Simulation summary

According to HSE06 hybrid DFT, the (110) surface of MnFe3PtNi3 in P4mm (3.7 Å film) has a calculated band gap of 0.00 eV.
According to HSE06 hybrid DFT, the (101̄1) facet of geikielite (magnesium titanate) (12.5-Å-thick slab) has a mean distance to the nearest neighbour of 1.866 Å, a distance between the film's outermost nuclei of 11.89 Å and a shortest distance between two atoms of 1.728 Å.
At the HSE03 level, a bismuth substitutional on silicon (Bi_Si) in IrPtSi in F4̄3m (site fraction 1/8) shows a density of states within about 0.4 eV of the Fermi level of 0.268 states/eV per atom.
According to DFT (PBEsol), the (100) surface of Ti5Au2Al in I4/mmm (10.0 Å film) has a surface energy of 1.94 J/m2.
At the DD-PBE0 level, MgZrTa₂O₈ in P2 shows a calculated widest gap near the Fermi level of 5.983 eV and a calculated gap between filled and empty levels of 5.983 eV.
At the DFT (PBEsol) level, SrPd₄Ag in F4̄3m shows a density of states within about 0.4 eV of the Fermi level of 0.621 states/eV per atom, a shear modulus (Hill average) of 40.86 GPa, a Young's modulus (Hill average) of 110.1 GPa, an elastic constant C11 of 165.8 GPa, an elastic constant C12 of 96.99 GPa and an elastic constant C44 of 45.81 GPa.
According to r2SCAN meta-GGA, ordered TaSe₀.₂₅S₁.₇₅ in R3m (remark: doubtful: it includes the strain energy of another functional's geometry) has a formation energy of -1.14 eV/atom.
At the PET-OMat-S+D3(BJ) (machine-learned potential) level, a selenium substitutional on arsenic (Se_As) (site 2 of 2) in In₄Ga₄As₃Sb₅ in P1 (site fraction 1/6) shows a substitution energy of -0.33 eV.
According to DFT (PBEsol), the (110) surface of ZrCo2Al in Fm-3m (8.5 Å film) has a mean distance to the nearest neighbour of 2.504 Å, a distance between the film's outermost nuclei of 6.512 Å and a shortest distance between two atoms of 2.426 Å.
According to HSE06 hybrid DFT, Cl substituting for F (next to 1 Sc) in ScAg2CoF7 in Imma (1 in 28) (remark: not the ground state; doubtful) has a calculated gap between filled and empty levels of 3.188 eV.
At the DFT (PBEsol) level, Ti₆CoCu₅ in Cmm2 (remark: without LO-TO splitting) shows a highest zone-center phonon frequency of 309 cm-1.
According to DFT (PBEsol), the neutral niobium vacancy (Vac_Nb) in TiNbV in P4/nmm (24-site supercell, all Δμ = 0 relative to the elemental phases) has a formation energy of 2.10 eV.
At the rVV10 level, a free-standing 2D crystal of Bi₂SSe₂ in R3m (1 layer thick) shows a cleavage energy of 0.40 J/m2.
At the DFT (PBEsol) level, the (110) facet of MgC₂ (magnesium acetylide) in P4₂/mnm (11.1-Å-thick slab) shows an ionization energy of 6.30 eV.
According to r²SCAN+SOC, Ca substituting for V in A15 V3Ge in Pm-3n (1 in 24) has a density of states within about 0.4 eV of the Fermi level of 1.044 states/eV per atom.
At the r²SCAN+D3(BJ) level, Zn substituting for Au (site 4 of 5) in Sr4Au5Ge3 in Cm (1 in 15) shows a density of states within about 0.4 eV of the Fermi level of 0.302 states/eV per atom.